| formula | system | theory | remark | result |
|---|---|---|---|---|
| bare Ru(0001) | reaction [C2H5O]* + Ru(EtCp)(dmpd) → dmpd* + [C2H5O]Ru(EtCp) (Ru(EtCp)(dmpd) = (2,4-dimethylpentadienyl)(ethylcyclopentadienyl)ruthenium) at a full inhibitor layer of ethanol (bound by EtOH → C2H5O* + ½ H2; 5.7 per nm²), less one molecule per cell,, 1.57 nm² cell, gas at 10 Pa | transition-state theory on optB88-vdW//r²SCAN+rVV10 | not checked against measurements; from a constrained structure, not a true saddle; the separated products may be too high; with estimated vibrations | log10 of the net rate per site in s⁻¹ at 150 °C, for this reaction in the absence of competing ones -31.3; log10 of the net rate per site in s⁻¹ at 250 °C, for this reaction in the absence of competing ones -25.6; log10 of the net rate per site in s⁻¹ at 350 °C, for this reaction in the absence of competing ones -21.6 |
| amorphous SiO2 with 4.1 OH/nm² | reaction O-[C3H9Si]* + Ru(EtCp)(NC4H4) → O-Ru(NC4H4)* + [C3H9Si]EtCp (Ru(EtCp)(NC4H4) = (ethylcyclopentadienyl)(pyrrolyl)ruthenium) at a full inhibitor layer of (dimethylamino)trimethylsilane (bound by SiMe3(NMe2) + H* → SiC3H9* + C2H7N; 2.8 per nm²), 1.45 nm² cell, gas at 10 Pa | transition-state theory on optB88-vdW//r²SCAN+rVV10 | not checked against measurements; from a constrained structure, not a true saddle; one patch of a glass that a learned potential made; the final products' energy is unknown; the slab has a lower form; with estimated vibrations | log10 of the net rate per site in s⁻¹ at 150 °C, for this reaction in the absence of competing ones -46.9; log10 of the net rate per site in s⁻¹ at 250 °C, for this reaction in the absence of competing ones -38.3; log10 of the net rate per site in s⁻¹ at 350 °C, for this reaction in the absence of competing ones -32.5 |
| amorphous HfO2 with 6.7 OH per nm² plus the O-MoOF3* groups left by O-H* + MoOF4 → O-MoOF3* + HF | reaction MoOF3* + H2 → MoHF3(OH)*, 1.19 nm² cell, gas at 10 Pa | transition-state theory on r²SCAN+rVV10 | not checked against measurements; one patch of a glass that a learned potential made; the precursor's own reaction is doubtful; the product can fall back, so it assumes a further step that takes 1 s; with estimated vibrations | log10 of the net rate per site in s⁻¹ at 150 °C, for this reaction in the absence of competing ones -19.1; log10 of the net rate per site in s⁻¹ at 250 °C, for this reaction in the absence of competing ones -17.3; log10 of the net rate per site in s⁻¹ at 350 °C, for this reaction in the absence of competing ones -16.2; log10 of the net rate per site in s⁻¹ at 450 °C, for this reaction in the absence of competing ones -15.3 |
| bare Cu(111) slab | reaction [C6H5N]H* + Ru(EtCp)(NC4H4) → [C6H5N]Ru(NC4H4)* + EtCpH (Ru(EtCp)(NC4H4) = (ethylcyclopentadienyl)(pyrrolyl)ruthenium) at a full inhibitor layer of aniline (bound by aniline → C6H6N* + ½ H2; 5.4 per nm²), less one molecule per cell,, 1.48 nm² cell, gas at 10 Pa | transition-state theory on optB88-vdW//r²SCAN+rVV10 | not checked against measurements; a lower path may exist; from a constrained structure, not a true saddle; the final products' energy is unknown; with estimated vibrations | log10 of the net rate per site in s⁻¹ at 150 °C, for this reaction in the absence of competing ones -65.5; log10 of the net rate per site in s⁻¹ at 250 °C, for this reaction in the absence of competing ones -53.1; log10 of the net rate per site in s⁻¹ at 350 °C, for this reaction in the absence of competing ones -44.7 |
| bare W(110) slab | reaction MoOF4 → MoOF3* + F* at a full inhibitor layer of butanethiol (bound by BuSH → C4H9S* + ½ H2; 6.1 per nm²), 1.48 nm² cell, gas at 10 Pa | transition-state theory on optB88-vdW//r²SCAN+rVV10 | not checked against measurements; from a constrained structure, not a true saddle; the adsorbed precursor is ionized, so this holds only at about one per cell; the top may be a constrained point on the way into the layer; with estimated vibrations | log10 of the net rate per site in s⁻¹ at 250 °C, for this reaction in the absence of competing ones -8.3; log10 of the net rate per site in s⁻¹ at 400 °C, for this reaction in the absence of competing ones -6.4; log10 of the net rate per site in s⁻¹ at 550 °C, for this reaction in the absence of competing ones -5.2 |
| bare TiN(100) | reaction [C4H9S]* + Ru(EtCp)(NC4H4) → EtCp* + [C4H9S]Ru(NC4H4) (Ru(EtCp)(NC4H4) = (ethylcyclopentadienyl)(pyrrolyl)ruthenium) at a full inhibitor layer of butanethiol (bound by BuSH → C4H9S* + ½ H2; 5.6 per nm²), 1.78 nm² cell, gas at 10 Pa | transition-state theory on r²SCAN+rVV10 | not checked against measurements; from a constrained structure, not a true saddle; its electronic state is in doubt; the final products' energy is unknown; the reference layer relaxed to a lower form; with estimated vibrations | log10 of the net rate per site in s⁻¹ at 150 °C, for this reaction in the absence of competing ones -96.4; log10 of the net rate per site in s⁻¹ at 250 °C, for this reaction in the absence of competing ones -78.2; log10 of the net rate per site in s⁻¹ at 350 °C, for this reaction in the absence of competing ones -65.8 |